Computed values

crystal; space group; case; experiment; functional; remark; result
Rb2CdGeSe4; #82; -; -; hybrid DFT (HSE06); -; "lowest photon energy hν with α ≥ 10 μm⁻¹ 3.273 eV; R at 589 nm 15.95 %; refractive index n (λ = 589 nm) 2.330; optical constant k at λ = 589 nm 0.000; refractive index n (λ = 193 nm) 2.181; optical constant k at λ = 193 nm 1.499"
Ra2LaOsO6; #225; +2% biaxial strain in the (001) plane; -; DFT (r2SCAN); -; "lowest photon energy hν with α ≥ 10 μm⁻¹ 3.174 eV; R at 589 nm 17.11 %; refractive index n (λ = 589 nm) 2.411; optical constant k at λ = 589 nm 0.001; refractive index n (λ = 193 nm) 2.753; optical constant k at λ = 193 nm 1.166"
downeyite (SeO2); -; +6.75% shear strain between [110] and [001]; unstrained SeO2 (P42/mbc): refractive index = 1.76 (at 589 nm); rev-vdW-DF2; -; "lowest photon energy hν with α ≥ 10 μm⁻¹ 3.765 eV; R at 589 nm 16.31 %; refractive index n (λ = 589 nm) 2.355; optical constant k at λ = 589 nm 0.000; refractive index n (λ = 193 nm) 1.555; optical constant k at λ = 193 nm 1.353"
AgAlO2; P63/mmc; -; -; DFT (PBEsol); -; "lowest photon energy hν with α ≥ 10 μm⁻¹ 2.868 eV; R at 589 nm 21.60 %; refractive index n (λ = 589 nm) 2.737; optical constant k at λ = 589 nm 0.000; refractive index n (λ = 193 nm) 0.928; optical constant k at λ = 193 nm 0.856"
GaAlSTeSe; #1; -1.5% biaxial strain in the (100) plane, other dimensions held; -; DFT (PBEsol); -; "lowest photon energy hν with α ≥ 10 μm⁻¹ 2.411 eV; R at 589 nm 30.97 %; refractive index n (λ = 589 nm) 3.505; optical constant k at λ = 589 nm 0.124; refractive index n (λ = 193 nm) 1.650; optical constant k at λ = 193 nm 2.368"
MgAg2GeSe4; Fmm2; -; -; DFT (PBEsol); -; "lowest photon energy hν with α ≥ 10 μm⁻¹ 1.430 eV; R at 589 nm 24.34 %; refractive index n (λ = 589 nm) 2.739; optical constant k at λ = 589 nm 0.707; refractive index n (λ = 193 nm) 2.044; optical constant k at λ = 193 nm 1.957"
Cd3SnSi2O8; #12; on the lattice of Mg3SnSi2O8; -; hybrid DFT (HSE06); -; "lowest photon energy hν with α ≥ 10 μm⁻¹ 2.862 eV; R at 589 nm 11.47 %; refractive index n (λ = 589 nm) 2.024; optical constant k at λ = 589 nm 0.000; refractive index n (λ = 193 nm) 1.897; optical constant k at λ = 193 nm 0.424"
Bi2VAsO8; #82; on the lattice of Y2VAsO8; -; hybrid DFT (HSE06); -; "lowest photon energy hν with α ≥ 10 μm⁻¹ 3.433 eV; R at 589 nm 17.55 %; refractive index n (λ = 589 nm) 2.442; optical constant k at λ = 589 nm 0.000; refractive index n (λ = 193 nm) 2.625; optical constant k at λ = 193 nm 0.986"
C3H3BrO2; Cmc21; -; -; DD-r2SCANH; -; "lowest photon energy hν with α ≥ 10 μm⁻¹ 5.775 eV; R at 589 nm 7.134 %; refractive index n (λ = 589 nm) 1.729; optical constant k at λ = 589 nm 0.000; refractive index n (λ = 193 nm) 1.538; optical constant k at λ = 193 nm 1.244"
Cr2MoS2Se4; #156; -; -; HSEsol; -; "lowest photon energy hν with α ≥ 10 μm⁻¹ 1.557 eV; R at 589 nm 41.63 %; refractive index n (λ = 589 nm) 4.228; optical constant k at λ = 589 nm 1.280; refractive index n (λ = 193 nm) 1.351; optical constant k at λ = 193 nm 2.141"
akimotoite (MgSiO3); R-3; -1.5% biaxial strain in the (11-20) plane; unstrained MgSiO3 (phase not stated): refractive index = 1.65 (at 589 nm); DFT (r2SCAN); -; "lowest photon energy hν with α ≥ 10 μm⁻¹ 8.183 eV; R at 589 nm 6.844 %; refractive index n (λ = 589 nm) 1.709; optical constant k at λ = 589 nm 0.000; refractive index n (λ = 193 nm) 1.864; optical constant k at λ = 193 nm 0.000"
LaInS3; Cmc21; -; -; rev-vdW-DF2; -; "lowest photon energy hν with α ≥ 10 μm⁻¹ 2.735 eV; R at 589 nm 25.32 %; refractive index n (λ = 589 nm) 3.013; optical constant k at λ = 589 nm 0.183; refractive index n (λ = 193 nm) 1.952; optical constant k at λ = 193 nm 1.741"
Pb5Ge3O8; #107; -; -; hybrid DFT (HSE06); -; "lowest photon energy hν with α ≥ 10 μm⁻¹ 3.131 eV; R at 589 nm 21.71 %; refractive index n (λ = 589 nm) 2.745; optical constant k at λ = 589 nm 0.012; refractive index n (λ = 193 nm) 1.821; optical constant k at λ = 193 nm 1.629"
Ca4TeSF4; #65; -; -; B3PW91; -; "lowest photon energy hν with α ≥ 10 μm⁻¹ 4.424 eV; R at 589 nm 11.80 %; refractive index n (λ = 589 nm) 2.046; optical constant k at λ = 589 nm 0.000; refractive index n (λ = 193 nm) 2.743; optical constant k at λ = 193 nm 1.338"
cinnabar-type HgSe; -; +2.4% shear strain between [11-20] and [1-100]; unstrained HgSe (F-43m): refractive index = 3.46 (at 589 nm); DD-r2SCANH; -; "lowest photon energy hν with α ≥ 10 μm⁻¹ 2.633 eV; R at 589 nm 31.68 %; refractive index n (λ = 589 nm) 3.570; optical constant k at λ = 589 nm 0.133; refractive index n (λ = 193 nm) 1.202; optical constant k at λ = 193 nm 2.025"
HgMg7S6Se2; #156; -; -; SOGGA11-X; -; "lowest photon energy hν with α ≥ 10 μm⁻¹ 6.055 eV; R at 589 nm 10.20 %; refractive index n (λ = 589 nm) 1.938; optical constant k at λ = 589 nm 0.000; refractive index n (λ = 193 nm) 2.410; optical constant k at λ = 193 nm 0.339"
MgCd3Se2Te2; Cmm2; -; -; mBJ; -; "lowest photon energy hν with α ≥ 10 μm⁻¹ 3.219 eV; R at 589 nm 20.57 %; refractive index n (λ = 589 nm) 2.659; refractive index n (λ = 193 nm) 2.140; optical constant k at λ = 193 nm 1.601"
InPbGaF6; P312; -; -; DFT (PBEsol); -; "lowest photon energy hν with α ≥ 10 μm⁻¹ 3.593 eV; R at 589 nm 9.199 %; refractive index n (λ = 589 nm) 1.871; optical constant k at λ = 589 nm 0.000; optical constant k at λ = 193 nm 0.660"
CuAl3In2Se8; #81; -; -; evGW0@r2SCAN; doubtful: the result may have an error that comes from the set-up or the analysis; lowest photon energy hν with α ≥ 10 μm⁻¹ 3.232 eV
PbGeP2; #122; -; -; DFT (r2SCAN); -; "lowest photon energy hν with α ≥ 10 μm⁻¹ 1.319 eV; R at 589 nm 53.68 %; optical constant k at λ = 589 nm 2.889; refractive index n (λ = 193 nm) 0.972; optical constant k at λ = 193 nm 2.327"
wadsleyite (Mg2SiO4); -; at 5 GPa; Mg2SiO4 (β, Imma) at ambient pressure: refractive index = 1.702 (polycrystal, at 589 nm, mean index, very fine-grained pseudo-isotropic sample); hybrid DFT (HSE06); -; "lowest photon energy hν with α ≥ 10 μm⁻¹ 8.319 eV; R at 589 nm 5.745 %; refractive index n (λ = 589 nm) 1.631; optical constant k at λ = 589 nm 0.000; refractive index n (λ = 193 nm) 1.773; optical constant k at λ = 193 nm 0.000"
BaAl2HfO6; #148; -; -; DD-r2SCANH; -; "lowest photon energy hν with α ≥ 10 μm⁻¹ 8.149 eV; R at 589 nm 6.373 %; refractive index n (λ = 589 nm) 1.675; optical constant k at λ = 589 nm 0.000; refractive index n (λ = 193 nm) 1.854; optical constant k at λ = 193 nm 0.000"
Kr; #225; at 2 GPa; Kr (solid, Fm-3m) at ambient pressure: refractive index = 1.346 (at 546.1 nm, solid at the triple point); rVV10; -; "lowest photon energy hν with α ≥ 10 μm⁻¹ 7.738 eV; R at 589 nm 5.794 %; refractive index n (λ = 589 nm) 1.634; optical constant k at λ = 589 nm 0.000; refractive index n (λ = 193 nm) 1.850; optical constant k at λ = 193 nm 0.000"
InAl3As3P; Amm2; +1.5% shear strain between [100] and [001]; -; DFT (PBEsol); -; "lowest photon energy hν with α ≥ 10 μm⁻¹ 2.336 eV; R at 589 nm 35.51 %; refractive index n (λ = 589 nm) 3.930; optical constant k at λ = 589 nm 0.265; refractive index n (λ = 193 nm) 1.118; optical constant k at λ = 193 nm 2.557"